Simulation summary

With r2SCAN+rVV10, we obtain for Ac4 S3 Si1 (I4/mmm, no. 139) a reflectance at 450 nm of 19 %, a reflectance at 550 nm of 25 %, a reflectance at 633 nm of 30 % and a reflectance at 650 nm of 31 %.
Calculations on the barium plutonium sulfide BaPuS3 (Pnma, no. 62) with r2SCAN+rVV10 yield a Pu local moment of 3.97 Bohr magnetons.
With r2SCAN, we obtain for intermetallic Fe3NiAl4 (P2/m, no. 10) an occupation n_3d per Ni atom of 9.0, an EF-referenced center of mass of the occupied Ni 3d partial DOS of -2.39 eV, an occupation n_3d per Fe atom of 7.0, an EF-referenced center of mass of the occupied Fe 3d partial DOS of -2.40 eV, an occupation n_3p per Al atom of 2.4 and an EF-referenced center of mass of the occupied Al 3p partial DOS of -4.27 eV.
Calculations on the rubidium zinc bismuth hydride Rb2ZnBiH (P2_1/m, no. 11) with r2SCAN+rVV10 yield a mean Bader charge on rubidium atoms of 0.74 e, a mean Bader charge on zinc atoms of 0.20 e, a mean Bader charge on bismuth atoms of -1.12 e and a mean Bader charge on hydrogen atoms of -0.56 e.
Calculations on intermetallic Ca2YHfBi4 (P2/m, no. 10) with r2SCAN+rVV10 yield an average interband dielectric loss factor ε″ over the 800–2500 nm band of 16.
Calculations on the cesium strontium tin chloride Cs2SrSnCl6 (Fm-3m, no. 225) with r2SCAN+rVV10 shifted to the HSE06 gap yield a long-wavelength index of refraction of 1.75, an electronic contribution to the dielectric constant of 3.08, a real part of the complex refractive index at 589 nm of 1.80, a V-number of 24, an E_onset (direct absorption, α = 1/μm) of 4.40 eV and a calculated absorption onset relative to the band gap of 0.00 eV.
Calculations on intermetallic Ba2Pd5Au5 (Pmmm, no. 47) with r2SCAN yield an unscreened Drude plasma frequency ħω_p of 3.80 eV, a lowest principal unscreened plasma frequency of 2.73 eV, a lowest-energy plasmon of 23.26 eV, an absorptance averaged over the solar spectrum in the opaque limit of 47 %, a luminous transmittance of a 10 nm thick film of 25 % and a hyperbolic bandwidth of 0.00 eV.
With r2SCAN+rVV10 shifted to the HSE06 gap, we obtain for B2 H6 Ra1 (R3m, no. 160) an ordinary-ray index of refraction at a wavelength of 589 nm of 1.82 and a refractive index nc at 589 nm of 1.79.
With r2SCAN+rVV10, we obtain for the tantalum vanadium telluride TaVTe3 (C2/m, no. 12) a magnetic moment per atom of 0.00 μ_B/atom.
With r2SCAN, we obtain for Li2AuSn (F-43m) a mean atoms-in-molecules (AIM) basin volume for Li of 3.7 Å3, a mean atoms-in-molecules (AIM) basin volume for Au of 32.1 Å3 and a mean atoms-in-molecules (AIM) basin volume for Sn of 28.4 Å3.
Calculations on ScZrPd2 (P4/mmm) with r2SCAN yield a bulk resistivity times mean free path along the axis where the product is largest of 9.94 ×10⁻¹⁶ Ω m².
Calculations on Fe1 O8 P2 Ti1 (P1, no. 1) with r2SCAN+U yield an electron effective mass mn* (density of states) of 15 m_e, an effective DOS Nc (T = 300 K) of 1.5e+21 cm^-3, an energy separation to the next conduction band of the same spin of 0.00 eV, a mdh* of 19 m_e, a Nv at 300 K of 2e+21 cm^-3 and an energy separation to the next valence band of the same spin of 1.32 eV.
With r2SCAN+rVV10, we obtain for the barium magnesium sulfide BaMgS2 (Pnma, no. 62) an occupation n_5p per Ba atom of 6.0, a normalized first moment of the occupied Ba 5p projected density of states about the VBM of -11.73 eV, an occupation n_3p per S atom of 5.5 and a normalized first moment of the occupied S 3p projected density of states about the VBM of -1.38 eV.
Calculations on the yttrium zirconium nitride YZr2N3 (P-3m1, no. 164) with r2SCAN yield an enthalpy of formation of -1.96 eV/atom.
With r2SCAN with spin–orbit coupling, we obtain for Rb2 S2 Sn1 Te1 (C2/m, no. 12) a valence-band spin splitting Δv of 0.00 meV, a valence-band linear Rashba/Dresselhaus spin-splitting coefficient of 0.00 eV Å, a conduction-band spin splitting of 0.00 meV and a k-linear conduction-band spin-splitting coefficient of 0.00 eV Å.
With r2SCAN, we obtain for intermetallic La2Pt2Au (P4/mbm, no. 127) a hyperbolic bandwidth of 0.00 eV and an average interband dielectric loss factor ε″ over the 800–2500 nm band of 34.